DFT results

PET-OMAD-S (machine-learned potential) run on Pt7Zr (#225) (remark: without LO-TO splitting) finished: highest optical phonon frequency at Γ = 186 cm-1
DFT-HSE06 run on CoAg2GeSe4 (#31) (remark: not the ground state) finished: magnetic moment = 0.4 μB/atom
DFT-r2SCAN run on ordered ScMn2Si0.5Ge0.5C (#38) finished: formation energy per atom = -0.4 eV/atom
DFT-r2SCAN run on Ir3Pt2Al5 (P4/mmm), -2% biaxial strain in the (001) plane finished: mean density of states in a window of roughly ±0.2 eV centred on EF = 0.240 states/eV per atom, total energy per atom referenced to zero strain = 9.949 meV/atom, average in-plane stress (tensile positive) = -5.785 GPa
PBEsol+DMFT run on NiZr3O (#63), +1.5% biaxial strain in the (010) plane finished: largest lasting magnetic moment of any d shell in the paramagnetic regime = 0.044 Bohr magnetons, highest instantaneous on-site magnetic moment of the d electrons = 1.058 Bohr magnetons, quasiparticle mass enhancement 1/Z = 1.057
DFT-HSE06 run on SnGa2La5 (#140) finished: calculated bandgap energy = 0.0 eV
PBEsol+DMFT run on MnFePtNi (Imm2) finished: largest lasting magnetic moment of any d shell in the paramagnetic regime = 3.188 Bohr magnetons, highest instantaneous on-site magnetic moment of the d electrons = 3.448 Bohr magnetons
PET-OMAD-S (machine-learned potential) run on LiAgNaTaTe4 (P222) (remark: without LO-TO splitting) finished: highest optical phonon frequency at Γ = 360 cm-1